## a free-standing (110) film of 6 cation layers cut from tetragonal (P42/nmc) ZrO2, indexed on a 3.6 × 3.6 × 5.2 Å cell, with 2 HF taken up on each face per 26 Å² cell
one-shot HSE06 on r2SCAN+rVV10 orbitals and geometries results
remark: this method missed its lab check; sensitive to the arrangement of H; the k-mesh can miss a band edge
ionisation energy (from the bulk band edge, mean of both faces): 8.30 eV

## unsupported (100) nanosheet comprising 6 cationic layers of antipolar Pbca-Hf0.5Zr0.5O2, Miller indices referred to a 10.0 × 5.2 × 5.1 Å cell, alternating Hf and Zr planes, 1 O each replaced by 2 F per surface per 27 Å² cell
one-shot HSE06 on r2SCAN+rVV10 orbitals and geometries results
remark: this method missed its lab check; the k-mesh can miss a band edge
ionisation energy (from the bulk band edge, mean of both faces): 9.78 eV

## a free-standing (010) film of 6 cation layers cut from polar orthorhombic (Pca21) HfO2, polar axis c, with 2 HF taken up on each face per 26 Å² cell
r2SCAN+rVV10 results
remark: the same calculation in HSE06 missed its lab check; sensitive to the arrangement of H; the k-mesh can miss a band edge
ionisation energy (from the bulk band edge, mean of both faces): 7.88 eV